First-principles data

At the PBEsol level, Ca3Zn (#63) shows a calculated Eg of 0.00 eV.

According to r2SCAN, Ti2TaAlC2 (#194) has a calculated Eg of 0.00 eV.

According to HSE06+D3, CuPt-ordered Ga0.5Al0.5As has a calculated Eg of 1.93 eV.

According to HSE06, tellurium disulfide (#166) has a calculated Eg of 0.78 eV.

According to GW (G0W0 from r2SCAN), MgCd2Te3 (#9) (start: r²SCAN) has a calculated Eg of 2.53 eV.

According to r2SCAN, La2Ni5B4 (#12) has a calculated Eg of 0.00 eV.

According to HSE06, Ta2W2O11 (#166) has a calculated Eg of 4.32 eV.

At the r2SCAN level, Fe3Co7 (#12) shows a calculated Eg of 0.00 eV.

According to HSE06, BaCa3SiN4 (#88) has a calculated Eg of 2.38 eV.

According to HSE06, LiBeP (#129) has a calculated Eg of 1.75 eV.

According to DD-r2SCANH with spin-orbit coupling, cubic lutetium(III) oxide has a calculated Eg of 6.44 eV. Measurements on Lu2O3 (Ia-3) find a band gap of 5.8 eV (cubic).

At the HSE06 level, marcasite iron ditelluride (#58) shows a calculated Eg of 1.09 eV. As measured, FeTe2 (Pnnm) has a band gap of 0.92 eV (marcasite, polycrystal, thermal gap, from data above 600 K).